With r2SCAN+D3(BJ), we obtain for C7H6N4Se3 (P-1, #2) (lattice fixed to that of C7H6N4S3) a computed minimum vertical band gap of 1.510 eV.
With HSE06 hybrid DFT, we obtain for BaPbAl4S8 (P422, #89) ((100) plane strained biaxially by -3%) a computed minimum vertical band gap of 4.254 eV, a strain energy of 13.49 meV per atom and an average in-plane stress (tensile positive) of -2.971 GPa.
Calculations on Zn3SeTe2 (C222) (+1.5% biaxial strain in the (001) plane) with PBE0 yield a computed minimum vertical band gap of 1.582 eV.
With GGA-PBEsol, we obtain for Cd4ZnSTeSe3 (C2, #5) (uniaxial strain ∥ [010]: +2.4%, transverse dimensions constant) a computed minimum vertical band gap of 0.452 eV.
With evGW0@r2SCAN, we obtain for β-quartz germanium dioxide a computed minimum vertical band gap of 7.003 eV. Experimentally, GeO2 (rutile, P42/mnm) has a band gap of 4.6 eV.
With HSE06 hybrid DFT, we obtain for Ruddlesden–Popper K2SrTa2O7 (-1% [110] uniaxial strain) a computed minimum vertical band gap of 4.141 eV, a m_h* (harmonic average over directions) of 1.913 m₀, a strain energy of 0.991 meV per atom and a stress along the uniaxial loading direction (positive for tension) of -2.196 GPa.
Calculations on BaLiBi (P63/mmc) (+3.6% shear strain between [0001] and [1-100]) with DFT-LDA yield a computed minimum vertical band gap of 0.604 eV.
With HSE06 hybrid DFT, we obtain for Ga2TeSe4 (I4/m, #87) (-1% [001] uniaxial strain) a computed minimum vertical band gap of 2.561 eV, a m_h* (harmonic average over directions) of 1.047 m₀, a strain energy of 0.639 meV per atom and a stress along the uniaxial loading direction (positive for tension) of -0.740 GPa.
Calculations on ZnTlN3O6 (R3) with vdW-DF-cx yield a computed minimum vertical band gap of 2.106 eV.
With DD-r2SCANH, we obtain for ordered Ga0.2Al0.8N (I-4, #82) (+3% [110] uniaxial strain) a computed minimum vertical band gap of 5.532 eV.
Calculations on C28H22O2S4 (P21/c, #14) (at 4 GPa) with r2SCAN+D3(BJ) yield a computed minimum vertical band gap of 1.341 eV.
With PBE0, we obtain for BaSc4O7 (Pmmn, #59) a computed minimum vertical band gap of 6.515 eV and an optical transition energy (median) of 10.38 eV.
Calculations on Rb2O8IBr (I-4m2, #119) (at 2.5 GPa) with rSCAN yield a computed minimum vertical band gap of 3.373 eV.
Calculations on C26H10F4S4 (P21/c, #14) with rVV10 yield a computed minimum vertical band gap of 1.995 eV.
With HSE06 hybrid DFT, we obtain for KNaZn3O4 (Cm, #8) a computed minimum vertical band gap of 2.828 eV.
Calculations on ordered Ga0.25Al0.75P (Amm2, #38) with HSE06 hybrid DFT yield a computed minimum vertical band gap of 2.306 eV and a m_h* (harmonic average over directions) of 0.310 m₀.
Calculations on Ga4AlP2As3 (Imm2, #44) ((010) plane strained biaxially by -2.4%) with HSE06 hybrid DFT yield a computed minimum vertical band gap of 1.703 eV and an optical transition energy (median) of 5.284 eV.
With r2SCAN0, we obtain for Cd5Be3S7Te (Cm, #8) (-2% [010] uniaxial strain) a computed minimum vertical band gap of 3.187 eV.
With HSE06 hybrid DFT, we obtain for GaBPAs (R3m, #160) ((0001) plane strained biaxially by +2.4%) a computed minimum vertical band gap of 1.705 eV, a strain energy of 14.11 meV per atom and an average in-plane stress (tensile positive) of 5.402 GPa.
Calculations on ZrHf2Se6 (P-31m, #162) with HSE06+D3(BJ) yield a computed minimum vertical band gap of 1.978 eV.
Calculations on SrH2S2 (P-3m1, #164) with TASK yield a computed minimum vertical band gap of 5.548 eV.
Calculations on PbBPO5 (P3121) (+2.4% biaxial strain in the (10-10) plane) with r2SCAN meta-GGA yield a computed minimum vertical band gap of 4.919 eV.
Calculations on a freestanding sheet of USbAsO6 with vdW-DF-cx yield a computed minimum vertical band gap of 2.136 eV.
Calculations on rhombohedral potassium niobate (R3m, #160) (applied [11-20]–[1-100] shear of +0.75%) with HSE06 hybrid DFT yield a computed minimum vertical band gap of 4.895 eV, a strain energy of 0.200 meV per atom and a stress in shear of 0.661 GPa.
Calculations on Ga4AlAsP4 (Imm2, #44) with HSE06 hybrid DFT yield a computed minimum vertical band gap of 2.212 eV.
Calculations on hafnium disulfide (R-3m, #166) with DD-PBE0 yield a computed minimum vertical band gap of 2.583 eV.
Calculations on Zn5HgSe3Te3 (P3m1, #156) (applied [11-20]–[1-100] shear of +6.75%) with HSE06 hybrid DFT yield a computed minimum vertical band gap of 0.977 eV, a strain energy of 8.912 meV per atom and a stress in shear of 1.519 GPa.
Calculations on Cs2NiTeO6 (P-3m1) (at 12 GPa) with GW (G₀W₀@r2SCAN) yield a computed minimum vertical band gap of 4.104 eV.
Calculations on PbMgSe2 (Pmc21, #26) with DD-r2SCANH yield a computed minimum vertical band gap of 3.102 eV.
With PBEsol+D3(BJ), we obtain for C4F6 (R-3m, #166) ((0001) plane strained biaxially by +3%) a computed minimum vertical band gap of 5.662 eV.
Calculations on Ga2Al3PAs4 (Imm2) (on the lattice of In2Al3PAs4) with WC yield a computed minimum vertical band gap of 0.723 eV.
Calculations on anorpiment (arsenic trisulfide) with r2SCAN meta-GGA yield a computed minimum vertical band gap of 2.299 eV. Experimentally, As2S3 (phase not stated) has a smallest direct gap of 2.8 eV (single crystal, absorption).